With PBEsol (partly with r2SCAN force constants) + T-matrix and Boltzmann transport, we obtain for a Sr dopant on a Mg site in magnesium monoxide (neutral charge state, defect density 1×10²⁰ cm⁻³) (remark: the same calculation in r2SCAN missed its lab check) a k$_L$ (T = 300 K, boundary scattering length 20 nm) of 16.2 W/(m K), a k$_L$ (T = 300 K, boundary scattering length 100 nm) of 24.3 W/(m K) and a k$_L$ (T = 300 K, boundary scattering length 1000 nm) of 31.7 W/(m K).
Calculations on a N dopant on an O site in bixbyite diindium trioxide (Ia$\bar{3}$, no. 206) (uncharged, spin moment 1 μ$_B$ per defect, 1e20 defects per cm³) with r2SCAN + T-matrix and Boltzmann transport (remark: this method missed its lab check; leaves out scattering by the defect's spin or reorientation) yield a phonon thermal conductivity at 300 K with the defect's mass mismatch but unchanged force constants of 13.4 W/(m K) and a LTC at 300 K with the defect modelled solely by changes in interatomic force constants of 12.6 W/(m K).
Calculations on a Ge dopant on a Sb site in gallium(III) antimonide (defect charge -1, concentration 1e20 cm⁻³, carrier-phonon scattering not included) with PBEsol (partly with r2SCAN force constants) + T-matrix and Boltzmann transport (remark: the same calculation in r2SCAN missed its lab check on dopants that give free carriers; the defect's scattering is probably a little low; the host's gap nearly or wholly closes in this functional) yield a LTC at 300 K with the defect modelled solely by changes in interatomic force constants of 27.7 W/(m K).
With HSE06 (partly with r2SCAN force constants) + T-matrix and Boltzmann transport, we obtain for a Mo dopant on a Ga site in gallium monophosphide (defect charge -1, concentration 1e20 cm⁻³, carrier-phonon scattering not included) (remark: the same calculation in r2SCAN missed its lab check on dopants that give free carriers; the defect's scattering is probably a little low; from a small supercell, whose images affect the defect strongly) a k$_L$ (T = 300 K, boundary scattering length 20 nm) of 7.67 W/(m K), a k$_L$ (T = 300 K, boundary scattering length 100 nm) of 19.6 W/(m K) and a k$_L$ (T = 300 K, boundary scattering length 1000 nm) of 48.0 W/(m K).
With PBEsol (partly with r2SCAN force constants) + T-matrix and Boltzmann transport, we obtain for Sn on Si's site in 4H-SiC (P63mc) (4H polytype, hexagonal (h) Si site, neutral, 1e20 defects/cm³, averaged over directions) (remark: the same calculation in r2SCAN missed its lab check; from a small supercell, whose images affect the defect strongly) a phonon thermal conductivity at 300 K with the defect's mass mismatch but unchanged force constants of 161 W/(m K) and a LTC at 300 K with the defect modelled solely by changes in interatomic force constants of 347 W/(m K).
With HSE06 (partly with r2SCAN force constants) + T-matrix and Boltzmann transport, we obtain for a Pt dopant on a Zn site in IGZO (R3m, no. 160) (modeled as ordered, defect of charge +2 with 2 unpaired spins, ignoring phonon scattering by free carriers, mean over all directions) (remark: the same calculation in r2SCAN missed its lab check on dopants that give free carriers; the defect's scattering is probably a little low; leaves out scattering by the defect's spin or reorientation; the real, disordered material conducts heat much less well) a k$_L$ (300 K, defect conc. 1e17 cm⁻³) of 25.4 W/(m K), a 300 K lattice thermal conductivity at a defect density of 1E18 cm-3 of 25.0 W/(m K), a k$_L$ (300 K, defect conc. 1e19 cm⁻³) of 22.7 W/(m K), a k$_{ph}$ (300 K, defect conc. 1e20 cm⁻³) of 15.6 W/(m K) and a k$_L$ (300 K, defect conc. 1e21 cm⁻³) of 7.01 W/(m K).
Calculations on an As interstitial in cubic diamond (carbon) (q = +2, 1 unpaired spin, defect density 1e20 cm⁻³, without phonon-carrier scattering) with r2SCAN + T-matrix and Boltzmann transport (remark: this method missed its lab check on dopants that give free carriers; leaves out scattering by the defect's spin or reorientation) yield a lattice thermal conductivity at 300 K with defect scattering from force-constant changes only (defect mass neglected) of 558 W/(m K).
Calculations on a vacancy on the O sublattice of rutile tin(IV) oxide (P4$_2$/mnm, no. 136) (defect charge +2, concentration 1e20 cm⁻³, carrier-phonon scattering not included) with PBEsol (partly with r2SCAN force constants) + T-matrix and Boltzmann transport (remark: the same calculation in r2SCAN missed its lab check on dopants that give free carriers; the defect's scattering is probably a little low; a lower structure may have been missed; this charge state may not be the stable one) yield a lattice thermal conductivity perpendicular to the c axis at 300 K of 24.2 W/(m K) and a lattice thermal conductivity along the c axis at 300 K of 36.0 W/(m K).
Calculations on an As dopant on an O site in alpha-aluminum(III) oxide (R$\bar{3}$c, no. 167) (q = +5, As relaxed into a vacancy–As_i-like complex, phonon–electron scattering omitted, n$_{def}$ = 1 × 10^20 cm^-3) with HSE06 (partly with r2SCAN force constants) + T-matrix and Boltzmann transport (remark: the same calculation in r2SCAN missed its lab check on dopants that give free carriers; the defect's scattering is probably a little low; rough, as an atom is too loosely held to be harmonic) yield a lattice thermal conductivity perpendicular to the c axis at 300 K of 19.5 W/(m K) and a lattice thermal conductivity along the c axis at 300 K of 18.9 W/(m K).
Calculations on a H dopant on a N site in boron nitride (F$\bar{4}$3m, no. 216) (q = +1, 1 unpaired spin, defect density 1e20 cm⁻³, without phonon-carrier scattering) with HSE06 (partly with r2SCAN force constants) + T-matrix and Boltzmann transport (remark: the same calculation in r2SCAN missed its lab check on dopants that give free carriers; the defect's scattering is probably a little low; leaves out scattering by the defect's spin or reorientation; from a small supercell, whose images affect the defect strongly) yield a k$_L$ (T = 300 K, boundary scattering length 20 nm) of 51.3 W/(m K), a k$_L$ (T = 300 K, boundary scattering length 100 nm) of 109 W/(m K) and a k$_L$ (T = 300 K, boundary scattering length 1000 nm) of 177 W/(m K).
With HSE06 (partly with r2SCAN force constants) + T-matrix and Boltzmann transport, we obtain for a Ca dopant on an In site in indium monophosphide (defect charge -1, concentration 1e20 cm⁻³, carrier-phonon scattering not included) (remark: the same calculation in r2SCAN missed its lab check on dopants that give free carriers) a phonon thermal conductivity at 300 K with the defect's mass mismatch but unchanged force constants of 41.9 W/(m K).
Calculations on a Li dopant on a Si site in beta-trisilicon tetranitride (charge state -3, free-carrier scattering neglected, defect concentration 1 × 10²⁰ cm⁻³, directionally averaged) with r2SCAN + T-matrix and Boltzmann transport (remark: this method missed its lab check on dopants that give free carriers; this method makes the pure crystal's conductivity far too high) yield a phonon thermal conductivity at 300 K with the defect's mass mismatch but unchanged force constants of 176 W/(m K).
Calculations on Sb on Al's site in zinc-blende AlAs (F-43m) (neutral) with HSE06 (partly with r2SCAN force constants) + T-matrix and Boltzmann transport (remark: the same calculation in r2SCAN missed its lab check; from a small supercell, whose images affect the defect strongly; the force constants are rough) yield a k$_L$ (300 K, defect conc. 1e17 cm⁻³) of 98.8 W/(m K), a 300 K lattice thermal conductivity at a defect density of 1E18 cm-3 of 90.6 W/(m K), a k$_L$ (300 K, defect conc. 1e19 cm⁻³) of 60.8 W/(m K), a k$_{ph}$ (300 K, defect conc. 1e20 cm⁻³) of 22.4 W/(m K) and a k$_L$ (300 K, defect conc. 1e21 cm⁻³) of 6.06 W/(m K).
Calculations on a Si dopant on a Zn site in zinc monoxide (+2 charge state, excluding phonon scattering by free carriers, isotropic average) with HSE06 (partly with r2SCAN force constants) + T-matrix and Boltzmann transport (remark: the same calculation in r2SCAN missed its lab check on dopants that give free carriers; the defect's scattering is probably a little low) yield a k$_L$ (300 K, defect conc. 1e17 cm⁻³) of 54.1 W/(m K), a 300 K lattice thermal conductivity at a defect density of 1E18 cm-3 of 53.8 W/(m K), a k$_L$ (300 K, defect conc. 1e19 cm⁻³) of 51.2 W/(m K), a k$_{ph}$ (300 K, defect conc. 1e20 cm⁻³) of 38.0 W/(m K) and a k$_L$ (300 K, defect conc. 1e21 cm⁻³) of 17.6 W/(m K).
With PBEsol (partly with r2SCAN force constants) + T-matrix and Boltzmann transport, we obtain for a Ni interstitial in zinc-blende boron monophosphide (neutral charge state, defect density 1×10²⁰ cm⁻³) (remark: the same calculation in r2SCAN missed its lab check) a lattice thermal conductivity at 300 K with defect scattering from force-constant changes only (defect mass neglected) of 258 W/(m K).
Calculations on a H interstitial in elemental silicon (charge state -1, free-carrier scattering neglected) with PBEsol (partly with r2SCAN force constants) + T-matrix and Boltzmann transport (remark: the same calculation in r2SCAN missed its lab check on dopants that give free carriers; from a small supercell, whose images affect the defect strongly) yield a k$_L$ (300 K, defect conc. 1e17 cm⁻³) of 131 W/(m K), a 300 K lattice thermal conductivity at a defect density of 1E18 cm-3 of 130 W/(m K), a k$_L$ (300 K, defect conc. 1e19 cm⁻³) of 124 W/(m K), a k$_{ph}$ (300 K, defect conc. 1e20 cm⁻³) of 98.9 W/(m K) and a k$_L$ (300 K, defect conc. 1e21 cm⁻³) of 57.7 W/(m K).